Computed values

## HfPdCuGa in F$\bar{4}$3m, (110) surface, 8.8 Å thick film
DFT-r2SCAN results
nearest-neighbor distance averaged over all atoms: 2.610 angstrom
extent of the slab's atomic coordinates along the surface normal: 7.574 angstrom
shortest interatomic contact: 2.579 angstrom

## CsSnBi in P6$_3$mc, (10$\bar{1}$0) surface, 7.9 Å thick film
DFT-r2SCAN results
nearest-neighbor distance averaged over all atoms: 3.272 angstrom
extent of the slab's atomic coordinates along the surface normal: 7.500 angstrom
shortest interatomic contact: 2.921 angstrom

## Mn2Pt6Ni in Fmmm, (001) surface, 17.4 Å film
DFT-PBEsol results
remark: not the ground state
nearest-neighbor distance averaged over all atoms: 2.598 angstrom
extent of the slab's atomic coordinates along the surface normal: 15.43 angstrom
shortest interatomic contact: 2.559 angstrom

## NpSb (neptunium antimonide) in Fm$\bar{3}$m, (001) surface, 12.2 Å thick film
DFT-PBEsol results
nearest-neighbor distance averaged over all atoms: 3.041 angstrom
extent of the slab's atomic coordinates along the surface normal: 9.672 angstrom
shortest interatomic contact: 3.005 angstrom

## MgCoAs in Pnma, (110) surface, 10.1 Å film
DFT-r2SCAN results
remark: doubtful
nearest-neighbor distance averaged over all atoms: 2.424 angstrom
extent of the slab's atomic coordinates along the surface normal: 9.993 angstrom
shortest interatomic contact: 2.223 angstrom

## Pb$_2$CdSTe$_2$ in P$\bar{3}$m1, (11$\bar{2}$0) surface, 10.8 Å thick film
DFT-HSE06 results
nearest-neighbor distance averaged over all atoms: 2.797 angstrom
extent of the slab's atomic coordinates along the surface normal: 9.034 angstrom
shortest interatomic contact: 2.693 angstrom

## Mg$_2$AgInSe$_4$ in Cm, (010) surface, 6.4 Å thick film
DFT-HSE06 results
nearest-neighbor distance averaged over all atoms: 2.520 angstrom
extent of the slab's atomic coordinates along the surface normal: 4.818 angstrom
shortest interatomic contact: 2.447 angstrom

## CaZnSi in P6$_3$/mmc, (11$\bar{2}$0) surface, 6.3 Å thick film
DFT-r2SCAN results
nearest-neighbor distance averaged over all atoms: 2.583 angstrom
extent of the slab's atomic coordinates along the surface normal: 4.517 angstrom
shortest interatomic contact: 2.335 angstrom

## CaMgGa2Al, (100) film, about 11 Å thick, with Sn for the outermost Al
DFT-PBEsol results
nearest-neighbor distance averaged over all atoms: 2.697 angstrom
height difference Δz between the highest and lowest atoms: 9.076 angstrom
nearest-neighbor distance between a substituted site and the rest of the film: 2.724 angstrom

## MnCo$_5$Ga$_4$ in P4/mmm, (110) surface, 4.0 Å thick film
DFT-PBEsol results
nearest-neighbor distance averaged over all atoms: 2.438 angstrom
extent of the slab's atomic coordinates along the surface normal: 2.665 angstrom
shortest interatomic contact: 2.366 angstrom

## MAX-phase Ti$_2$GaC, (11$\bar{2}$0) surface, 7.6 Å thick film
DFT-r2SCAN results
nearest-neighbor distance averaged over all atoms: 2.207 angstrom
extent of the slab's atomic coordinates along the surface normal: 6.010 angstrom
shortest interatomic contact: 2.007 angstrom

## CoPt8 in I4/mmm, (100) surface, 4.1 Å film
DFT-PBEsol results
nearest-neighbor distance averaged over all atoms: 2.619 angstrom
extent of the slab's atomic coordinates along the surface normal: 2.590 angstrom
shortest interatomic contact: 2.574 angstrom

## PtS$_2$ (platinum disulfide) in R$\bar{3}$m, isolated sheet, 3-layer slab
HSE06+D3 results
nearest-neighbor distance averaged over all atoms: 2.369 angstrom
height difference Δz between the highest and lowest atoms: 13.24 angstrom
mean layer spacing: 5.399 angstrom

## Ti4MnCo5 in P4/mmm, (110) surface, 8.3 Å film
DFT-PBEsol results
nearest-neighbor distance averaged over all atoms: 2.416 angstrom
extent of the slab's atomic coordinates along the surface normal: 6.392 angstrom
shortest interatomic contact: 2.283 angstrom

## Ta$_4$GaGeC$_2$ in P$\bar{6}$m2, (11$\bar{2}$0) surface, 7.9 Å thick film
DFT-r2SCAN results
nearest-neighbor distance averaged over all atoms: 2.266 angstrom
extent of the slab's atomic coordinates along the surface normal: 6.926 angstrom
shortest interatomic contact: 2.071 angstrom

## RbIO$_2$F$_2$ (rubidium difluoroiodate) in Pca2$_1$, (100) surface, 12.7 Å thick film
DFT-HSE06 results
nearest-neighbor distance averaged over all atoms: 2.033 angstrom
extent of the slab's atomic coordinates along the surface normal: 11.94 angstrom
shortest interatomic contact: 1.761 angstrom

## VCoGe in Pnma, (010) surface, 5.5 Å film
DFT-r2SCAN results
remark: doubtful
nearest-neighbor distance averaged over all atoms: 2.393 angstrom
extent of the slab's atomic coordinates along the surface normal: 4.199 angstrom
shortest interatomic contact: 2.306 angstrom

## Pb$_3$Sn$_2$S$_5$ in C2/m, (010) surface, 8.2 Å thick film
DFT-HSE06 results
nearest-neighbor distance averaged over all atoms: 2.673 angstrom
extent of the slab's atomic coordinates along the surface normal: 6.772 angstrom
shortest interatomic contact: 2.594 angstrom

## ordered In$_{0.5}$Ga$_{0.5}$Sb in Pmc2$_1$, (010) surface, 7.7 Å thick film
DFT-r2SCAN results
nearest-neighbor distance averaged over all atoms: 2.724 angstrom
extent of the slab's atomic coordinates along the surface normal: 5.665 angstrom
shortest interatomic contact: 2.707 angstrom

## LaZn$_2$In in Pmma, (001) surface, 7.7 Å thick film
DFT-r2SCAN results
nearest-neighbor distance averaged over all atoms: 2.812 angstrom
extent of the slab's atomic coordinates along the surface normal: 5.227 angstrom
shortest interatomic contact: 2.622 angstrom

## CuGePS in R3m, (11$\bar{2}$0) surface, 5.6 Å thick film
DFT-r2SCAN results
nearest-neighbor distance averaged over all atoms: 2.230 angstrom
extent of the slab's atomic coordinates along the surface normal: 4.102 angstrom
shortest interatomic contact: 2.177 angstrom

## Ti2FeIr in Fm-3m, (110) surface, 4.3 Å film
DFT-PBEsol results
nearest-neighbor distance averaged over all atoms: 2.416 angstrom
extent of the slab's atomic coordinates along the surface normal: 2.123 angstrom
shortest interatomic contact: 2.384 angstrom

## TiCo$_4$Ge$_6$, (100)-oriented film, slab thickness of about 9 Å, indexed in the ordered cell, Co atoms nearest the surface replaced with Pd
DFT-PBEsol results
nearest-neighbor distance averaged over all atoms: 2.361 angstrom
height difference Δz between the highest and lowest atoms: 8.612 angstrom
nearest-neighbor distance between a substituted site and the rest of the film: 2.372 angstrom

## Ba$_2$RuO$_2$Se$_2$ in C2/m, (010) surface, 8.0 Å thick film
DFT-r2SCAN results
nearest-neighbor distance averaged over all atoms: 2.234 angstrom
extent of the slab's atomic coordinates along the surface normal: 6.579 angstrom
shortest interatomic contact: 1.832 angstrom